First-principles data

Sn2SbTe2 (space group R-3m, rhombohedral); r²SCAN+rVV10; magnetic moment 0.00 μ_B/atom
ordered Mg0.5Hg0.5As4 (space group P2_1, monoclinic), temperature: 300; Boltzmann equation in r²SCAN; direction-averaged lattice contribution to the thermal conductivity at 300 K from Boltzmann transport theory at the r2SCAN level 0.62 W/m·K; worst-direction phonon thermal conductivity kph at 300 K (Boltzmann transport, r2SCAN) 0.53 W/m·K; κL,max/κL,min at 300 K (r2SCAN, BTE) 1.28; average phonon linewidth-to-frequency ratio at 300 K from the Boltzmann transport equation with r2SCAN 2.91 %; wave-like tunneling fraction of the lattice thermal conductivity at 300 K from the Boltzmann transport equation with r2SCAN 20.44 %
scheelite-type W2SmNaO8 (space group I-4, tetragonal); HSE06 hybrid DFT (remark: 4f levels left out); computed E_gap 5.51 eV
AlNbTiB6 (space group P-6m2, hexagonal); r2SCAN meta-GGA; density ρ 4.95 g cm⁻³; ΔE vs. competing phases 31 meV atom⁻¹; cohesive energy per atom 6.37 eV/atom; DOS at EF 0.17 per eV per atom
MnP-type PdGe; r²SCAN with the coupling to phonons; electronic heat capacity coefficient calculated with r2SCAN, after any correction for spin-orbit interaction 1.59 mJ/(mol K²)
(116) ZnSiSb2 surface (space group I-42d, tetragonal); r2SCAN meta-GGA; specific surface energy 0.63 J/m^2
CuBa2TeO6 (space group P-1, triclinic); r²SCAN+U; magnetic moment 0.00 μ_B/atom
NbC8 (space group P6/mmm); r2SCAN meta-GGA; maximum local moment m_max 1.15 μ_B; magnetisation μ0M 0.26 T; magnitude of the spin polarisation of the Fermi-level density of states 8 %; lowest energy among non-FM spin configurations, referenced to FM 12 meV per magnetic atom
anti-ThCr2Si2-type BiGd2O2; r2SCAN meta-GGA; density ρ 8.85 g cm⁻³; ΔE vs. competing phases -93 meV atom⁻¹; cohesive energy per atom 6.07 eV/atom; DOS at EF 0.13 per eV per atom
RuScNOF6 (space group Ima2, orthorhombic); optB86b-vdW; magnetic moment 0.00 μ_B/atom
AgIr3O8 (space group C2/m), no spin; r2SCAN meta-GGA; ΔHf -0.71 eV/atom
Hf11Mg4N16 (space group I4/mmm, tetragonal); r2SCAN meta-GGA; density ρ 10.57 g cm⁻³; ΔE vs. competing phases 24 meV atom⁻¹; cohesive energy per atom 6.72 eV/atom; DOS at EF 0.14 per eV per atom